wurtzite AlN [P63mc], Ga on Al's site next to Si on Al's site, charge +1 by DFT (r2SCAN) (remark: such values missed their lab check) => initial-state shift in N 1s core-electron binding energy (ΔCEBE) from its perfect-crystal value, for a single atom 1.1 Å from the defect center 1.38 eV, N 1s binding energy shift from the defect-free crystal in the initial-state approximation, for one atom 2.4 Å from the defect centre (lower value of 2 site types at this distance) 1.21 eV, initial-state N 1s core-level shift (CLS, binding-energy scale) from pristine bulk for one atom in the shell 2.4 Å from the defect center, higher in value of the shell's 2 site classes 1.27 eV, initial-state N 1s core-level binding-energy shift relative to the perfect crystal, averaged over 2 atoms 2.5 Å from the defect center 0.65 eV, initial-state shift in N 1s core-electron binding energy (ΔCEBE) from its perfect-crystal value, for a single atom 3.2 Å from the defect center 1.23 eV, initial-state shift in N 1s core-electron binding energy (ΔCEBE) from its perfect-crystal value, for a single atom 3.3 Å from the defect center 0.63 eV
GaN, Cu incorporated on the Ga sublattice (Cu_Ga), q = -2 by DFT (r2SCAN) (remark: such values missed their lab check) => initial-state shift in N 1s core-electron binding energy (ΔCEBE) from its perfect-crystal value, for a single atom 2.0 Å from the defect center -1.49 eV, initial-state N 1s core-level binding-energy shift relative to the perfect crystal, averaged over 3 atoms 2.1 Å from the defect center -1.56 eV